Computed values

According to DFT-PBE, SrNdZnTaO6 (F-43m, #216) (remark: not the ground state) has a heat of formation of -2.64 eV per atom.

At the DFT-PBEsol level, Hf2TiWO8 (hafnium titanium tungsten oxide) (Pmmm, #47) (+2.4% axial strain in the [100] direction) (remark: doubtful) shows a maximum local spin moment of 0.694 μB and a strain energy per atom of 6.633 meV atom⁻¹.

According to PBE+U, Sc3SiVO9 (P63, #173) has a magnetization M of 0.00 μ_B/atom.

At the DFT-PBEsol level, Cs2ScTlCl6 (cesium scandium thallium chloride) (Fm-3m, #225) shows an average volume per atom of 32.7 Å^3/atom.